Calculated properties

Crystal & Symmetry & System & Functional & Remark & Result \\
\hline
amorphous 1:4:1 indium-gallium-zinc oxide & - & O atom (bonded to 2 In and 1 Ga; to 2 In and 2 Ga without the defect; 2.90 Å from the defect) at an O vacancy (charge +2; the missing O was bonded to 1 In, 2 Ga and 1 Zn; nearest metals In at 2.4 Å, Ga at 2.5 Å, Zn at 2.7 Å, Ga at 2.8 Å and Zn at 3.2 Å) & r2SCAN meta-GGA & such values missed their lab check; a learned potential made the glass; includes a lasting rearrangement of the glass & ¹⁷O quadrupole coupling constant (C_Q) 4.83 MHz; quadrupolar asymmetry 0.48 \\
TaC & #225 & vacancy-mediated In diffusion, replacing carbon, with a carbon-site vacancy as its partner & PBEsol on r²SCAN geometries & the same calculation in r2SCAN missed its lab check & activation energy for diffusion with a frozen-in vacancy concentration 2.97 eV \\
gadolinium-doped HfO2 in the polar Pca2_1 phase, Gd on 6.25% of cation sites with compensating V_O on 1.56% of O sites & - & (111) film, 0% biaxial strain, Hf30Gd2O63 SQS cell, homogeneous polarization switching via Pbcm with O crossing the cation planes & r²SCAN+rVV10 & this method missed its lab check; real films switch at far lower fields & homogeneous-switching coercive field from the path's steepest slope, forward 18.7 MV/cm; intrinsic coercive field from the maximum slope of the switching path, backward 18.1 MV/cm \\
an extra Ni atom in amorphous Y2O3 & - & charge +1, Fermi level at mid-gap, mean over cells' lowest sites & HSE06 on r²SCAN geometries & not checked against measurements; a learned potential made the glass; the glass settled further in some cells & solution energy referenced to the isolated Ni atom -3.26 eV \\
the reaction SiH2I2* → SiH2I* + I* on Si-terminated tetragonal WSi2(112) precovered with 14.5 Si per nm² & - & 1.24 nm² cell & harmonic transition-state theory on r²SCAN+rVV10//rev-vdW-DF2 & the same calculation in rev-vdW-DF2 missed its lab check on clean surfaces' barriers; the barrier may be far too high, as the path may not begin at the reactant's lowest pose; the search may have missed a lower arrangement of the layer & log10 of the reactive sticking coefficient at 300 °C -0.9 \\
acac-release step SiH2OC(CH3)(CHC(CH3)(O))* ⟶ acac* + SiH2* at the Rh(100) surface & - & acac: acetylacetonate & harmonic transition-state theory on r²SCAN+rVV10//rev-vdW-DF2 & the same calculation in rev-vdW-DF2 missed its lab check on barriers; the saddle is mainly another motion than the bond's breaking; a reactant or product has no intact minimum; further bonds break past the saddle & base-10 logarithm of the forward reaction rate constant in s⁻¹ at 200 °C 12.2; base-10 logarithm of the forward reaction rate constant in s⁻¹ at 300 °C 12.3; base-10 logarithm of the forward reaction rate constant in s⁻¹ at 400 °C 12.3 \\
zincblende CdTe & - & H at an interstitial site, each chemical potential set to the energy per atom of the pure element & HSE06 hybrid DFT & not checked against measurements & defect formation energy E^f for a mid-gap Fermi level 1.11 eV; most stable charge state with the Fermi level at midgap 1 e; formation energy at the VBM for charge state +1 0.32 eV; formation energy at the VBM for charge state -1 2.91 eV \\
SiIN(C(CH3)(NCH(CH3)2))(CH(CH3)2) adsorbed on Co/Si-terminated CoSi2(110) & - & - & RPBE//rev-vdW-DF2 & the same calculation in rev-vdW-DF2 missed its lab check & E_f vs. CH4(g), NH3(g), SiH4(g), HI(g) and H2(g) 7.97 eV \\
amorphous 1:3:6 indium-gallium-zinc oxide & - & O atom (bonded to 2 Ga and 1 Zn; to 2 Ga and 2 Zn without the defect; 1.92 Å from the defect) at an O vacancy (charge +2; the missing O was bonded to 1 Ga and 3 Zn; nearest metals Ga at 2.0 Å, Zn at 2.1 Å, Zn at 2.7 Å, Zn at 2.8 Å and Ga at 3.4 Å) & r2SCAN meta-GGA & not checked against measurements; a learned potential made the glass; without the cell's charged background, about 0.2 eV higher per unit of positive charge; with the core hole its sign may differ & initial-state O 1s binding energy relative to the average for oxygen in the defect-free film 0.35 eV; initial-state O 1s core-level shift (CLS) from the same atom's binding energy in the pristine structure 0.40 eV \\
amorphous Ga-Zn-O with Ga:Zn = 5:1 & - & Ga atom (bonded to 5 O; 3.86 Å from the defect) at interstitial H (charge -1; as H on metal; nearest metals Ga at 1.6 Å, Ga at 2.3 Å, Ga at 2.6 Å, Ga at 3.0 Å and Ga at 3.2 Å) & r2SCAN meta-GGA & not checked against measurements; a learned potential made the glass; usually not the lowest form at this charge; without the cell's charged background, about 0.2 eV higher per unit of positive charge; with the core hole its sign may differ & initial-state Ga 1s binding energy relative to the average for gallium in the defect-free film -0.23 eV; initial-state Ga 1s core-level shift (CLS) from the same atom's binding energy in the pristine structure -0.20 eV \\
IrAl & Pm-3m & W migration by the vacancy mechanism, on Al's site, paired with a vacancy of Al & RPBE on r²SCAN geometries & the same calculation in r2SCAN missed its lab check; may not be converged with the cell's size & activation energy for diffusion with a frozen-in vacancy concentration 2.96 eV \\
strontium-doped Hf0.5Zr0.5O2 in the polar Pca2_1 phase, Sr on 3.12% of cation sites with compensating V_O on 1.56% of O sites & - & (001) epitaxial film, biaxial strain of +2%, alloy modelled by one Zr16Hf15SrO63 SQS, spatially uniform switching via a tetragonal structure & r²SCAN+rVV10 & not checked against measurements; the tetragonal structure is no minimum here, so the path may pass by others & energy of the polarization-reversed state with respect to the starting state, for a fixed dopant arrangement 22.6 meV per formula unit; spontaneous polarisation along c, taken as half the switched charge 41.4 μC/cm2 \\
Ge dangling bond back-bonded to three Si atoms near the SiO2/relaxed Si0.75Ge0.25(001) interface & - & 0.5 Å into the Si0.75Ge0.25 from interface 2, total charge 0, reaction: Ge• + HCl → Ge-Cl + H & r²SCAN + transition-state theory with a kT/h prefactor & one path at one site in one model; the released atom ends up bonded, not free; not checked against measurements & order of magnitude, log10(k/s⁻¹), of the forward rate with zero-point vibrational energy correction at 125 °C 2.9; order of magnitude, log10(k/s⁻¹), of the forward rate with zero-point vibrational energy correction at 400 °C 7.2; common logarithm of the zero-point-corrected back-reaction rate in s⁻¹ at 125 °C 3.3; common logarithm of the zero-point-corrected back-reaction rate in s⁻¹ at 400 °C 7.4 \\
amorphous In-Zn-O with In:Zn = 1:2 & - & O atom (bonded to 1 In and 3 Zn; 3.57 Å from the defect) at an O vacancy (charge +2; the missing O was bonded to 2 In and 2 Zn; nearest metals Zn at 1.9 Å, In at 1.9 Å, Zn at 2.0 Å, In at 2.5 Å and Zn at 3.0 Å) & LAK on r²SCAN geometries & such values missed their lab check; a learned potential made the glass & ¹⁷O quadrupole coupling constant (C_Q) -1.86 MHz \\
GeSe2 with an amorphous structure & - & reaction Ge-Se + H2 → Ge-H + H-Se of one molecule with one Ge-Se bond, precursor state, intact molecule beside a representative 2.38 Å bond in a 80° Ge–Se–Ge bridge, target Ge bound to 4 Se, departing Se to 2 Ge & r²SCAN+rVV10 & a learned potential made the glass & QTAIM charge of the attacked Ge center 1.00 e; q_Bader(leaving Se) -0.51 e; Bader charge on the attacking H atom of the molecule 0.00 e; Bader charge of the transferred hydrogen -0.01 e \\
polar orthorhombic (Pca21) ZrO2 with Sr on 3.12% of the cation sites, compensating vacancies on 1.56% of the O sites and uncompensated vacancies on 3.12% of the O sites & - & stress-free, one quasi-random Zr31SrO61 cell, uniform polarization reversal through the tetragonal structure & r²SCAN+rVV10 & not checked against measurements & ferroelectric switching barrier 39.9 meV per formula unit; energy of the polarization-reversed state with respect to the starting state, for a fixed dopant arrangement 33.5 meV per formula unit; spontaneous polarisation along c, taken as half the switched charge 45.6 μC/cm2 \\